DFT results

According to r2SCAN, an In atom (bonded to 5 O; 3.20 Å from the defect) at an O vacancy (charge +2; the missing O was bonded to 2 In and 1 Zn; nearest metals Zn at 1.9 Å, In at 1.9 Å, In at 2.3 Å, In at 3.1 Å and In at 3.2 Å) in amorphous In-Ga-Zn oxide (In:Ga:Zn = 4:1:1) (remark: not checked against measurements; a learned potential made the glass; without the cell's charged background, about 0.2 eV higher per unit of positive charge; with the core hole its sign may differ) has an initial-state chemical shift of the In 1s binding energy from its mean in the defect-free film of 0.49 eV and an initial-state In 1s core-level binding energy shift relative to the same atom in the defect-free structure of -0.01 eV.

At the r2SCAN level, an In atom (bonded to 6 O; 3.38 Å from the defect) (the lower in shift of 2 such) at an O vacancy (charge 0; the missing O was bonded to 2 In and 1 Ga; nearest metals In at 1.7 Å, Ga at 1.9 Å, In at 2.4 Å, In at 3.4 Å and In at 3.4 Å) in a-InGaO (In:Ga = 2:1) (remark: not checked against measurements; a learned potential made the glass; it may ionize in a larger cell; with the core hole its sign may differ) shows an initial-state chemical shift of the In 1s binding energy from its mean in the defect-free film of -0.40 eV and an initial-state In 1s core-level binding energy shift relative to the same atom in the defect-free structure of -0.17 eV.